Computed values

| Compound | Symmetry | Method | Lowest optical phonon at the zone centre (negative if imaginary) [cm⁻¹] |
|---|---|---|---|
| Cu₇Ni₂ | No. 162 | EAM (force field) | 96.47 |
| Sn₂PdLa₈ | No. 12 | PET-OMat-S (machine-learned potential) | 24.51 |
| Cu₂Au₃ | No. 139 | MACE-MPA-0 (machine-learned potential) | 52.55 |
| Pd2SnSe3 | P-3m1 | PBEsol | 72.86 |
| Zn₃YCa₂ | No. 123 | PET-OMAD-S (machine-learned potential) | 74.95 |
| Nb₆Ti₂Zr | No. 12 | PET-MAD-S 1.6 (machine-learned potential) | 76.11 |
| Sc3PdGa2 | P4/mmm | PET-MAD-S 1.6 (machine-learned potential) | 76.64 |
| ScYCS | No. 186 | PBEsol | 83.12 |
| BiIrP | No. 14 | PBEsol | 72.44 |
| Y2Co2Zn | Immm | PBEsol | 123.6 |
| Sn₄Mn₆LaGe₂ | No. 191 | PBEsol | 81.41 |
| CrLiCs₂Br₆ | No. 164 | PBEsol | 37.18 |